MnPd2PtO6 (Cmmm, #65), (001) biaxial strain, ε = +0.75%
functional: GGA-PBEsol
near-Fermi-level density of states (DOS, window half-width ≈ 0.2 eV): 0.418 states/eV per atom
spin polarization P close to the Fermi level: -42.81 %
maximum local spin moment: 3.327 μB

ZrRuRhGa (F-43m)
functional: HSE
near-Fermi-level density of states (DOS, window half-width ≈ 0.2 eV): 0.039 states/eV per atom

TiTe2 (P6_3mc, #186)
functional: r2SCAN+rVV10
near-Fermi-level density of states (DOS, window half-width ≈ 0.2 eV): 0.436 states/eV per atom

VTa4 (R-3m, #166)
functional: GGA-PBEsol
near-Fermi-level density of states (DOS, window half-width ≈ 0.2 eV): 1.420 states/eV per atom
G_Hill: 61.78 GPa
Hill-averaged Young's modulus: 168.3 GPa
C11: 283.9 GPa
C12: 164.3 GPa
C13: 161.7 GPa

HfSiCSn (P3m1, #156)
functional: LAK
near-Fermi-level density of states (DOS, window half-width ≈ 0.2 eV): 0.533 states/eV per atom
Fermi-surface average of vF: 3.010 10⁵ m/s

Pd3In2 (P-3m1, #164)
functional: HSE
near-Fermi-level density of states (DOS, window half-width ≈ 0.2 eV): 0.410 states/eV per atom

PtAu2Zn3 (P4/mmm)
functional: optPBE-vdW
near-Fermi-level density of states (DOS, window half-width ≈ 0.2 eV): 0.314 states/eV per atom

Ga2Zn (C2/m)
functional: LDA (VWN)
near-Fermi-level density of states (DOS, window half-width ≈ 0.2 eV): 0.354 states/eV per atom

HfNbSn (I4mm, #107)
functional: LDA
near-Fermi-level density of states (DOS, window half-width ≈ 0.2 eV): 0.862 states/eV per atom
Fermi-surface average of vF: 2.656 10⁵ m/s

NbGa (Cmcm)
functional: HSEsol
near-Fermi-level density of states (DOS, window half-width ≈ 0.2 eV): 0.185 states/eV per atom
Fermi-surface average of vF: 5.107 10⁵ m/s
G_Hill: 82.26 GPa
Hill-averaged Young's modulus: 214.4 GPa
VRH Poisson's ratio: 0.303
speed of sound (longitudinal, polycrystalline): 5.877 km/s

ScZrRh2 (Fm-3m, #225)
functional: rev-vdW-DF2
near-Fermi-level density of states (DOS, window half-width ≈ 0.2 eV): 0.797 states/eV per atom
Fermi-surface average of vF: 4.229 10⁵ m/s

MnCo2Ga3 (P4/mmm, #123)
functional: HSE
near-Fermi-level density of states (DOS, window half-width ≈ 0.2 eV): 0.243 states/eV per atom
spin polarization P close to the Fermi level: -16.40 %
maximum local spin moment: 4.248 μB

CaIr2Al3 (P4/mmm, #123)
functional: rev-vdW-DF2
near-Fermi-level density of states (DOS, window half-width ≈ 0.2 eV): 0.259 states/eV per atom
G_Hill: 79.16 GPa
Hill-averaged Young's modulus: 193.9 GPa
C11: 251.7 GPa
C12: 56.37 GPa
C13: 72.63 GPa

Ta2CrTiMn2 (C2/m, #12), keeping the Ta2CrMn2Co lattice
functional: r2SCAN+rVV10
near-Fermi-level density of states (DOS, window half-width ≈ 0.2 eV): 0.849 states/eV per atom

Nb3Cu (Cmmm, #65)
functional: mBEEF
near-Fermi-level density of states (DOS, window half-width ≈ 0.2 eV): 0.787 states/eV per atom
Fermi-surface average of vF: 4.328 10⁵ m/s

TiTaW2 (Pmmm, #47)
functional: r²SCAN
near-Fermi-level density of states (DOS, window half-width ≈ 0.2 eV): 1.180 states/eV per atom
Fermi-surface average of vF: 4.627 10⁵ m/s
ħω_p (directional average): 7.362 eV
orientation-averaged ρλ product: 5.224 10⁻¹⁶ Ω m²